DFT results

We ran PBEsol0 on triclinic CsH<sub>5</sub>P<sub>2</sub>O<sub>8</sub> [P-1, #2] and found that its calculated band-gap energy is 8.30 eV.